1. thorium boride (ThB12) (Fm-3m): GGA-PBE calculated band gap E_g 0.00 eV